| crystal | space group | system | functional | remark | result |
|---|---|---|---|---|---|
| Heusler MnCo2Sb | Fm-3m | (110) surface, 6.3 Å film | r²SCAN+rVV10 | - | density of electronic states g(E) within roughly 0.2 eV on either side of the Fermi level 0.608 states/eV per atom; spin polarization near the Fermi level -1.04 %; largest atomic spin magnetic moment 3.829 μB |
| NaAlGe | P4/nmm | - | GGA-PBEsol | - | density of electronic states g(E) within roughly 0.2 eV on either side of the Fermi level 0.152 states/eV per atom |
| Co2AsI | P-6m2 | (11-20) surface, 7.2 Å film | BLYP | - | density of electronic states g(E) within roughly 0.2 eV on either side of the Fermi level 1.224 states/eV per atom |
| (11-20) RuNiAl6 surface | P-6m2 | slab thickness = 6.3 Å | DFT-LDA | - | density of electronic states g(E) within roughly 0.2 eV on either side of the Fermi level 0.320 states/eV per atom |
| (11-20) PdCoOSe surface | R3m | slab thickness = 9.5 Å | DFT-LDA | - | density of electronic states g(E) within roughly 0.2 eV on either side of the Fermi level 0.728 states/eV per atom |
| Li2VMoO4 | C2/m | (010) surface, 5.5 Å film | DFT-LDA | - | density of electronic states g(E) within roughly 0.2 eV on either side of the Fermi level 0.288 states/eV per atom |
| ZrSSe | R3m | - | PBE+D3(BJ) | - | density of electronic states g(E) within roughly 0.2 eV on either side of the Fermi level 0.153 states/eV per atom; average electron speed at the Fermi level 1.794 10⁵ m/s |
| (100) NiCu2 surface | Immm | slab thickness = 6.2 Å | r²SCAN | - | density of electronic states g(E) within roughly 0.2 eV on either side of the Fermi level 0.665 states/eV per atom |
| CoAl2 | I4/mmm | (001) surface, 16.6 Å film | WC | - | density of electronic states g(E) within roughly 0.2 eV on either side of the Fermi level 0.683 states/eV per atom |
| PdAu | - | (110) film, about 10 Å thick ({100} on the underlying cubic axes) | GGA-PBE | doubtful | density of electronic states g(E) within roughly 0.2 eV on either side of the Fermi level 0.839 states/eV per atom |
| (001) rock-salt TiC surface | - | slab thickness = 17.2 Å | GGA-PBE | - | density of electronic states g(E) within roughly 0.2 eV on either side of the Fermi level 0.142 states/eV per atom |
| (100) ordered LuAlGe0.5Si0.5 surface | Imm2 | slab thickness = 7.9 Å | GGA-PBEsol | - | density of electronic states g(E) within roughly 0.2 eV on either side of the Fermi level 0.443 states/eV per atom |
| CSi3 | P3m1 | (11-20) surface, 10.1 Å film | GGA-PBEsol | - | density of electronic states g(E) within roughly 0.2 eV on either side of the Fermi level 0.182 states/eV per atom |
| (11-20) AlB2-type VB2 surface | P6/mmm | slab thickness = 6.0 Å | MS2 | - | density of electronic states g(E) within roughly 0.2 eV on either side of the Fermi level 0.346 states/eV per atom |
| 1T-TiSe2 | P-3m1 | sheet, 2 layers | DFT-LDA | - | density of electronic states g(E) within roughly 0.2 eV on either side of the Fermi level 0.295 states/eV per atom |
| (010) E-phase TiNiSi surface | - | slab thickness = 5.4 Å | DFT-LDA | - | density of electronic states g(E) within roughly 0.2 eV on either side of the Fermi level 1.317 states/eV per atom |
| (100) Na3Sn surface | I4/mmm | slab thickness = 4.8 Å | r²SCAN+SOC | doubtful | density of electronic states g(E) within roughly 0.2 eV on either side of the Fermi level 0.480 states/eV per atom |
| TiTaSi2 | Immm | - | DFT-LDA | - | density of electronic states g(E) within roughly 0.2 eV on either side of the Fermi level 0.484 states/eV per atom; average electron speed at the Fermi level 5.502 10⁵ m/s |
| (001) FeB-type YNi surface | - | slab thickness = 13.5 Å | GGA-PBE | doubtful: the k-mesh, or the interpolation on it, may be too coarse | density of electronic states g(E) within roughly 0.2 eV on either side of the Fermi level 0.690 states/eV per atom |
| inverse Heusler Mn2CoSi | F-43m | (110) surface, 7.9 Å film | GGA-PBE | doubtful | density of electronic states g(E) within roughly 0.2 eV on either side of the Fermi level 0.834 states/eV per atom; spin polarization near the Fermi level 5.64 %; largest atomic spin magnetic moment 3.018 μB |
| TaWMo | Fmm2 | (100) surface, 7.9 Å film | GGA-PBEsol | - | density of electronic states g(E) within roughly 0.2 eV on either side of the Fermi level 0.979 states/eV per atom |
| BaMgSi | P4/nmm | - | r²SCAN | - | density of electronic states g(E) within roughly 0.2 eV on either side of the Fermi level 0.094 states/eV per atom |
| (0001) TaW3 surface | R-3m | slab thickness = 5.6 Å | r²SCAN | - | density of electronic states g(E) within roughly 0.2 eV on either side of the Fermi level 0.886 states/eV per atom |
| (110) LiMg2Ga surface | Fm-3m | slab thickness = 6.9 Å | GGA-PBEsol | doubtful | density of electronic states g(E) within roughly 0.2 eV on either side of the Fermi level 0.317 states/eV per atom |
| (001) W2MoSi6 surface | Fmmm | slab thickness = 13.7 Å | GGA-PBEsol | - | density of electronic states g(E) within roughly 0.2 eV on either side of the Fermi level 0.426 states/eV per atom |
| η-AuSn4 | Ccce | (001) surface, 9.8 Å film | GGA-PBEsol | - | density of electronic states g(E) within roughly 0.2 eV on either side of the Fermi level 0.449 states/eV per atom |
| (100) Zn3Ge surface | I4/mmm | slab thickness = 6.0 Å | GGA-PBE | doubtful | density of electronic states g(E) within roughly 0.2 eV on either side of the Fermi level 0.382 states/eV per atom |
| (11-20) SnGe4C surface | P3m1 | slab thickness = 7.7 Å | PW91 | - | density of electronic states g(E) within roughly 0.2 eV on either side of the Fermi level 0.327 states/eV per atom |
| Ti2PbBiO6 | R3 | - | GGA-PBE | - | density of electronic states g(E) within roughly 0.2 eV on either side of the Fermi level 0.319 states/eV per atom |
| (10-11) Sn4As3 surface | R-3m | slab thickness = 7.2 Å | r²SCAN | - | density of electronic states g(E) within roughly 0.2 eV on either side of the Fermi level 0.267 states/eV per atom |
| MnP-type CrP | Pnma | (001) surface, 11.9 Å film | GGA-PBE | doubtful | density of electronic states g(E) within roughly 0.2 eV on either side of the Fermi level 0.838 states/eV per atom; spin polarization near the Fermi level -3.67 %; largest atomic spin magnetic moment 1.591 μB |
| (100) ordered Ta0.5Nb0.5As0.5P0.5 surface | Imm2 | slab thickness = 10.1 Å | PW91 | - | density of electronic states g(E) within roughly 0.2 eV on either side of the Fermi level 0.565 states/eV per atom |